Within r²SCAN, Cs2Mo3O9(TeO3) (P63) is found to have a m_h* (ab plane) of 30 m_e and a hole mass parallel to the c-axis of 7.4 m_e.
Ce2Hf2O5Se2 (I4/mmm) was studied in r²SCAN, where its m_h* (ab plane) equals 2.7 m_e.
Within r²SCAN+rVV10, RbKZn2As2 (P-3m1) is found to have a m_h* (ab plane) of 0.27 m_e and a hole mass parallel to the c-axis of 6.8 m_e.
CsNaAl2Br8 (R-3) was studied in r²SCAN+rVV10, where its m_h* (ab plane) equals 9.5 m_e and its hole mass parallel to the c-axis equals 7.0 m_e.
Ca3P2 (C2/m) was studied in r²SCAN+rVV10, where its hole mass 15° off [10−1] equals 0.61 m_e, its m*_h,b equals 5.0 m_e and its hole mass 11° off [101] equals 7.1 m_e.
Li2ZrN2 (P-3m1) was studied in r²SCAN, where its m_h* (ab plane) equals 0.44 m_e and its hole mass parallel to the c-axis equals 3.1 m_e.
Within r²SCAN+rVV10, AgIn5Se4S4 (P-42m) is found to have a m_h* (ab plane) of 0.80 m_e.
AgGeF6 (C2/m) was studied in r²SCAN+rVV10, where its m*_h,b equals 1.3 m_e and its hole effective mass m_h* at 2° from [001] equals 3.3 m_e.
Within r²SCAN, PbGaPuO5 (C2/c) is found to have a valence-band hole effective mass at an angle of 19° to the reciprocal axis a* of 2.7 m_e, a m*_h,b of 7.5 m_e and a hole effective mass m_h* at 19° from [001] of 7.9 m_e.
Sn2O(CN2) (Pccn) was studied in r²SCAN, where its m*_h,b equals 0.47 m_e, its a-axis hole effective mass equals 0.67 m_e and its hole mass parallel to the c-axis equals 1.1 m_e.
Within r²SCAN, Na2PtH4 (I4/mmm) is found to have a m_h* (ab plane) of 9.3 m_e and a hole mass parallel to the c-axis of 1.4 m_e.
Within r²SCAN+rVV10, K2SbBr5 (C2) is found to have a m*_h,b of 0.88 m_e, a hole mass parallel to the c-axis of 1.2 m_e and a hole effective mass perpendicular to the bc plane of 48 m_e.
Within r²SCAN+U, Zn2Fe3RhO8 (R-3m) is found to have a m_h* (ab plane) of 8.0 m_e and a hole mass parallel to the c-axis of 3.2 m_e.
Within r²SCAN+rVV10, Ag2InAsTe4 (I-4) is found to have a m_h* (ab plane) of 0.67 m_e and a hole mass parallel to the c-axis of 1.3 m_e.
Within r²SCAN+rVV10, C20H22CuO4 (P-1) is found to have a hole effective mass m_h* at 9° from [100] of 4.8 m_e and a hole effective mass m_h* at 11° from [010] of 26 m_e.
Within r²SCAN, PoF4 (I4_1/amd) is found to have a m_h* (ab plane) of 2.5 m_e and a hole mass parallel to the c-axis of 4.9 m_e.
PF5 (P63/mmc) was studied in r²SCAN+rVV10, where its m_h* (ab plane) equals 19 m_e and its hole mass parallel to the c-axis equals 8.8 m_e.
CoVAsO6 (P-31c) was studied in r²SCAN+U, where its m_h* (ab plane) equals 3.7 m_e and its hole mass parallel to the c-axis equals 28 m_e.
Within r²SCAN+rVV10, Er2Te5O13 (P-1) is found to have a hole mass 9° off [101] of 1.2 m_e, an effective hole mass at 9 degrees from the direction perpendicular to the a–c plane of 4.0 m_e and a hole mass 22° off [10−1] of 5.6 m_e.
Within r²SCAN+U, Y3Fe4CmO12 (Pm) is found to have a m*_h,b of 4.3 m_e, a hole effective mass m_h* at 3° from [100] of 8.0 m_e and a m_h* (3° from c*) of 11 m_e.
Ba8As5Cl (I-4) was studied in r²SCAN+rVV10, where its m_h* (ab plane) equals 1.2 m_e and its hole mass parallel to the c-axis equals 0.87 m_e.
Ag2GeO3 (P2_12_12_1) was studied in r²SCAN, where its m*_h,b equals 1.3 m_e, its a-axis hole effective mass equals 1.5 m_e and its hole mass parallel to the c-axis equals 3.1 m_e.
Within r²SCAN+rVV10, (C4H4N2)(C2I2F4) (P-1) is found to have a hole mass 4° off [11−1] of 0.57 m_e, a hole mass 7° off [1−10] of 11 m_e and a hole mass 8° off [111] of 20 m_e.
Within r²SCAN, Sr5ZnGa6S15 (Ama2) is found to have a m*_h,b of 1.4 m_e and a hole mass parallel to the c-axis of 1.9 m_e.